HSE06 gives a substitutional silver atom (AgSi) in silicon-I (charge -1, spin 1, about C3v symmetry, nucleus: Si with 3 Si at 2.32 to 2.35 Å and 1 Ag at 2.46 Å, 2.46 Å from the atom with the most spin, mean of 3 alike) (remark: the ground state is unsure; the isotropic part lacks core polarization) a smallest-magnitude principal value of the ²⁹Si hyperfine tensor of -61.9 MHz, a middle principal silicon-29 HFC value by magnitude of -62.0 MHz and a ²⁹Si HF tensor principal value Aii (largest in magnitude) of -114 MHz.

r2SCAN gives a vacancy on the silicon sublattice (VSi) in cubic osmium monosilicide (space group #221) (remark: this method missed its lab check on diffusion in compounds; uses lower magnetic states in which it wasn't relaxed) an effective energy of formation of the defect at 300 °C, stoichiometric crystal of 0.89 eV.

harmonic transition-state theory on RPBE//rev-vdW-DF2 gives the reaction H2O* + O* → 2 OH* on Si-terminated tetragonal WSi2(112) (remark: the surface itself rearranges) a log10 of the backward rate constant in site⁻¹ s⁻¹ at 300 °C and unit coverages of -0.8.

r2SCAN gives the Σ51 (117)[1-10] symmetric tilt grain boundary in rock-salt ZrN a minimum N-N distance of 3.04 Å, a smallest distance between an nitrogen atom and any zirconium atom of 2.01 Å and a minimum Zr-Zr distance of 3.06 Å.

rev-vdW-DF2 on r2SCAN+rVV10 geometries predicts that single Ni atom on freestanding 1T-PtSe₂ monolayer with two Se vacancies at nearest sites on opposite faces (remark: not checked against measurements) has a penetration barrier through the sheet from the landing site of 1.04 eV.

HSE06 (relaxed in HSE06) gives interstitial H in amorphous In-Ga-Zn oxide (In:Ga:Zn = 4:2:3) (168-atom sample no. 6) (remark: a learned potential made the glass; the activation energy is too high, to judge by measurements) a long-range diffusion barrier relative to the most stable site, q = +1 of 1.18 eV.

PBEsol predicts that a 3-atom W cluster on bare GaN(10-10) (lowest form found, unreacted with the surface) (remark: the same calculation in r2SCAN+rVV10 missed its lab check) has a binding energy per atom relative to isolated adatoms (positive = bound) of 1.06 eV, an energy per metal atom referenced to the bulk phase of the metal of 3.16 eV and a per-atom atomization energy of the supported cluster, to free atoms and the bare surface of 5.98 eV.

ωB97X-D3(BJ) predicts that the gas-phase abstraction Ni(tmeda)Cl2 + CH3 → Ni(CH3N(CH3)CH2CHN(CH3)CH3)Cl2 + CH4 (tmeda: tetramethylethylenediamine) has an interatomic distance R(C-H) of the newly created bond in the second product of 1.10 Å, a Mayer bond order (MBO) of the newly formed C–H bond in the second product of 1.00 and a Hirshfeld charge at the C center of the second product of -0.17 e.

r2SCAN+rVV10 gives polar orthorhombic HfO₂ containing Zr on 75% of the cation sites in a planar arrangement, adjacent cation planes normal to the a axis being filled in turn (Zr₂₄Hf₈O₆₄ supercell, cell shape and volume relaxed to zero stress) an ECN(Zr) of 6.8, a mean interatomic distance from Zr to its bonded neighbors of 2.146 Å, an ECN(Hf) of 6.8, a mean interatomic distance from Hf to its bonded neighbors of 2.134 Å, an ECN(O) of 3.4 and a mean interatomic distance from O to its bonded neighbors of 2.142 Å.

r2SCAN on r2SCAN+rVV10 geometries predicts that a surface O atom (bonded to Si, and to Al of the adsorbate; level with the adsorbate-free surface's top heavy atom) beside reacted Al(NMe2)3 (turned into C6H19AlN3 (with H from the slab, on O)) on α-cristobalite SiO₂(101) surface with 4.9 single silanol groups per nm² (adsorption density 0.61 nm⁻²) (remark: other products may be lower) has a ground-state partial charge on O from Bader analysis of -1.62 e and a QTAIM charge of O in the presence of the core hole, including the hole's charge of -0.89 e.

ωB97X-D3(BJ) predicts that gaseous Rh(CO)(NO)⁺ (doublet, cation of: carbonyl(nitrosyl)rhodium) has a zero-point vibrational energy of 0.394 eV, an ω_min (harmonic) of 65 1/cm and a highest harmonic frequency of 2287 1/cm.

RPBE//rev-vdW-DF2 predicts that adsorbed CH₃CH₂CHCH₂ on Ir(211) (remark: the same calculation in rev-vdW-DF2 missed its lab check) has an adsorption energy, with more negative values meaning stronger binding of -1.02 eV and a formation energy ΔEf with respect to gaseous CH₄ and H₂ of 2.81 eV.

r2SCAN predicts that an O atom (bonded to 1 In, 1 Ga and 1 Zn; 1.90 Å from the defect) at interstitial H (charge -1; as a hydroxyl; nearest metals Zn at 2.4 Å, Zn at 2.5 Å, Zn at 2.6 Å, In at 3.1 Å and Ga at 3.3 Å) in low-density a-InGaZnO₄ (ρ = 5.24 g/cm³) (remark: not checked against measurements; a learned potential made the glass; metals trap two of the electrons, and in HSE06 such forms are almost never as stable as charge +1; includes a lasting rearrangement of the glass; without the cell's charged background, about 0.2 eV higher per unit of positive charge; with the core hole its sign may differ) has an initial-state contribution to the O 1s binding energy shift from the average over O atoms in the defect-free film of -0.25 eV and an initial-state ΔBE(O 1s) vs. the same atom without the defect of 0.37 eV.

r2SCAN+rVV10 with PBEsol's Born charges and ε∞ gives the anatase polymorph of TiO₂ with 1 Y and 1 V incorporated substitutionally at Ti sites for every 8 formula units (most stable arrangement identified, unstressed, Cm (No. 8), ideal anatase frame with a ≤ b, mechanically clamped monodomain at 0 K) (remark: this method missed its lab check; functionals give different space groups; seems to include a switch that may be irreversible; the cell is polar, so this may be a frozen ferroelectric's response) a dielectric constant along a between fields of ±1 MV/cm of 99.4, a field-induced polarization along a at 1 MV/cm (stiffer sense) of 6.49 μC/cm², an energy storage density at 1 MV/cm along the a axis, in the stiffer sense of 2.57 J/cm³, an induced polarization along the a axis at 1 MV/cm for the softer field polarity of 10.93 μC/cm² and a Wst (1 MV/cm, E ∥ a, softer sense) of 2.54 J/cm³.

PBE0-D3(BJ)//ωB97X-D3(BJ) predicts that the gas-phase dissociative ionization e⁻ + MoO2Cl2(SMe2) → MoO2Cl(SMe2)⁺ + Cl + 2 e⁻ (remark: not checked against measurements) has an Eth (thermochemical, 0 K) of 10.57 eV.

r2SCAN + a Boltzmann size-effect model gives Ti₂InC MAX phase (J ∥ [1̄21̄0] on (101̄0), single crystal, Fuchs-Sondheimer-type diffuse surfaces with p = 0) (remark: not checked against measurements; its bulk resistivity comes from a calculation that missed its lab check) a 295 K resistivity of a 5 nm-thick film of 29.3 μΩ·cm, a 295 K resistivity of a 10 nm-thick film of 18.9 μΩ·cm and a 295 K resistivity of a 20 nm-thick film of 13.4 μΩ·cm.

r2SCAN with HSE06 band edges predicts that Y on Li's site in ferroelectric LiTaO3 (space group R3c) (with the pure elements as reservoirs) (remark: not checked against measurements) has a defect formation energy E^f for a mid-gap Fermi level of -4.22 eV and a lowest-formation-energy charge state at midgap of 2 e.

r2SCAN+rVV10 gives an unsupported 5-cation-layer HfO₂ (111) slab cleaved from the monoclinic P21/c phase (4 H₂O adsorbed on each surface per 49 Å² cell) (remark: not checked against measurements; sensitive to the arrangement of H) a magnitude of the vacuum-level step across the film of 0.00 eV and an IE shift vs. bare film (from bulk Ev, avg. of both faces) of -1.06 eV.

r2SCAN predicts that AlN in the NaCl (B1) structure containing 8.33% indium on the metal sites (fully relaxed, single Al₄₄In₄N₄₈ SQS) (remark: the same calculation in r2SCAN+rVV10 missed its lab check) has an energy relative to the wurtzite phase of 449.2 meV per formula unit.

HSE06 gives orthorhombic Lu2 Ni1 Sn6 (space group #65) (r2SCAN-relaxed structure, a < c < b) a ballistic conductance per unit area across the (111) plane of 0.451 ×10¹⁵ S/m².

CCSD(T)//ωB97X-D3(BJ) gives the dissociation of InF₂I into InFI and F in the gas phase (remark: not checked against measurements) a dissociation energy at 0 K of 4.48 eV.

r2SCAN predicts that Gd-substituted wurtzite Al₀.₆₇Sc₀.₃₃N (12.5% cation-site substitution) (fully relaxed, single Al₂₆Sc₁₆Gd₆N₄₈ SQS) (remark: the same calculation in r2SCAN+rVV10 missed its lab check) has a kt2 (electromechanical coupling) of 19.9 %.

r2SCAN-D4//ωB97X-D3(BJ) predicts that the gas-phase dissociation Ni(CO)3(SMe2) → Ni(CO)2(SMe2) + CO (remark: not checked against measurements) has a dissociation energy at 0 K of 1.38 eV.

r2SCAN on r2SCAN+rVV10 geometries predicts that one He atom in a-AlN (guest in the most stable position of one cell, its centre 2.09 Å from the nearest atom of the empty glass, nearest guest–host pair He–Al at 2.13 Å) (remark: not checked against measurements; a learned potential made the glass) has an incorporation energy E_inc (free-gas reference, negative means bound) of 0.71 eV.

r2SCAN+rVV10 gives a single Se interstitial in the interior of a freestanding, 2% biaxially compressed 2H-WSe₂ monolayer (remark: the same atoms are lower as another defect; not checked against measurements) a binding energy of the free neutral atom to the sheet (positive if bound) of -4.60 eV.

RPBE//rev-vdW-DF2 gives Cl loss from Al(CH₃)₂Cl* to give Al(CH₃)₂* and Cl* on the Al-terminated (001) facet of θ-CuAl₂ already covered by 21.9 Cu adatoms per nm² (surface cell area 1.46 nm²) (remark: this method puts whole depositions too far uphill; the surface itself rearranges; the layer rearranges into a lower form than its reference; an adsorbed state may be short-lived; it may split as it lands; the layer has a lower arrangement that the search missed; the layer is metastable) a reaction energy for separately adsorbed reactants and products of -0.21 eV.

PBEsol on rescaled r2SCAN geometries gives a free-standing 0.58 nm diameter [010] nanowire of RhSi (space group Pnma) (6 atoms per repeat, as Rh3Si3) an electronic density of states at the Fermi energy, N(EF) of 0.547 states/(eV atom).

rev-vdW-DF2 predicts that H_ad on Mo₃Si(110) (Si termination) (lowest-energy site at a coverage of 1.5 H/nm²) has a ν_min(H) (lowest of 3 modes, fixed host) of 466 1/cm, a median of the three hydrogen vibration frequencies in the rigid-lattice approximation of 483 1/cm and a wavenumber ν̃ of the highest of three localised hydrogen vibrations in a static lattice of 1749 1/cm.

HSE06 on r2SCAN+rVV10 geometries gives polar orthorhombic ZrO₂ (space group 29) with cation-site Cr at 12.5% and compensating O vacancies on 3.12% of the O sublattice (zero external stress, single Zr₂₈Cr₄O₆₂ SQS cell, concerted ferroelectric switching via tetragonal geometry) (remark: the tetragonal structure is distorted) a calculated E_gap (at the transition state) of 4.06 eV.

transition-state theory with Eckart tunneling on CCSD(T)//ωB97X-D3(BJ) gives the gas-phase oxidative addition PtCl2(CO) + HCl → PtHCl3(CO) (remark: the same calculation in ωB97M-V missed its lab check on rates; may be far slower at low pressure; its basis overbinds saddles with such heavy atoms, so the barrier is probably too low) a log10(k∞/cm³ molecule⁻¹ s⁻¹) at 100 °C of -14.5, a log10(k∞/cm³ molecule⁻¹ s⁻¹) at 200 °C of -14.2, a log10(k∞/cm³ molecule⁻¹ s⁻¹) at 300 °C of -14.0 and a log10(k∞/cm³ molecule⁻¹ s⁻¹) at 400 °C of -13.8.

HSE06 on r2SCAN geometries gives a Zn atom (bonded to 5 O; to 4 O without the defect; 3.47 Å from the defect) at interstitial H (charge -1; as a hydroxyl; nearest metals Ga at 2.3 Å, Zn at 2.4 Å, Ga at 2.7 Å, Ga at 2.8 Å and Zn at 2.9 Å) in gallium zinc oxide (amorphous, 1 Ga per 2 Zn) (remark: such values missed their lab check; a learned potential made the glass; metals trap two of the electrons, and in HSE06 such forms are almost never as stable as charge +1) a nuclear quadrupole coupling constant C_Q of ⁶⁷Zn of -17.6 MHz.

transition-state theory on rev-vdW-DF2//r2SCAN+rVV10 predicts that HfCl4 adsorbed on a full inhibitor layer of aniline (bound by aniline + OH* → C6H6N* + H2O; 3.8 per nm²), less one molecule per cell, on OH-terminated disordered RuO₂ layer on Ru(0001) at 3.8 OH/nm², modelling native ruthenium oxide (1.57 nm² supercell) (remark: not checked against measurements; its electronic state is in doubt; one patch of a glass that a learned potential made; with estimated vibrations) has an Arrhenius activation energy for molecular desorption (250 °C) of 1.10 eV, a log10 of the molecular desorption rate constant in s⁻¹ at 150 °C of 5.6, a log10 of the molecular desorption rate constant in s⁻¹ at 250 °C of 8.1 and a log10 of the molecular desorption rate constant in s⁻¹ at 350 °C of 9.8.